DFT results

compound	symmetry	system	theory	result
orthorhombic ScAlN2	Pmc21	V_N defect, position 2a, x/a = 0, y/b = 0.18, z/c = 0.56	r2SCAN with HSE06 band edges	(0/-1) acceptor level above the valence band 3.19 eV; (0/-1) acceptor level below the conduction band 1.03 eV; (-1/-2) double acceptor level above the valence band 4.10 eV; (-1/-2) double acceptor level below the conduction band 0.13 eV
tetragonal SrAg2Sn2	I4/mmm	V_Ag^× defect, Ag-rich conditions	DFT-r2SCAN	ΔE_f 0.6 eV
monoclinic BaAuScTe3	P21/m	(10-1) slab, outermost layer Ba, subsurface Te, from the bulk band edges	DFT-HSE06	ionization energy 2.8 eV
Cu3POSe3	Cm	F on Se's site, site 2a at 1.0 0 0.36	r2SCAN with HSE06 band edges	(+1/-1) transition level above the valence band 0.40 eV; (+1/-1) transition level below the conduction band 0.87 eV